Simulation summary

Ga located at the Σ5 (001) twist grain boundary of bcc Mo, Γ = 1/0.99 atoms/nm² | r2SCAN (remark: not checked against measurements) | ΔE_seg,FS from substitutional bulk Mo, minimum-energy site on either fracture surface, negative if bound -1.65 eV